First-principles data

Compound & Symmetry & Case & Method & Remark & Density of states within about 0.4 eV of the Fermi energy [states/eV per atom] \\
\hline
Hf₅CN₄ & R3̄m & neutral Hf vacancy (site 3 of 3), supercell size: 30 atoms & PBE & - & 0.244 \\
La₂Pt₃Pd₃ & P4̄m2 & neutral Pt vacancy (next to 4 La, 4 Pd and 4 Pt), supercell size: 32 atoms & LDA & doubtful: the average over energy may be far from the value at the Fermi level itself, and can even change the other way & 0.357 \\
ZrTiN₂ & R3̄m & neutral O in an interstitial position, supercell size: 28 atoms & PBEsol & - & 0.338 \\
InAlPSb & P3m1 & - & PBE+D3(BJ) & - & 0.121 \\